Simulation summary

crystal; symmetry; system; functional; d(Ga–O) to the closest O atom [Å]; bond-stretching force constant k between Ga and its nearest O neighbor [eV/Å²]; d(Ga–O) for the 2nd closest O atom [Å]; bond-stretching force constant between gallium and its 2nd closest oxygen atom [eV/Å²]; d(Ga–O) for the 3rd nearest O atom [Å]; Ga–O stretching force constant for the 3rd nearest O atom [eV/Å²]
monoclinic ZrO2; P21/c; Ga on Zr's site, charge -1; DFT-PBEsol; 1.93; 5.4; 1.98; 2.5; 2.04; 1.9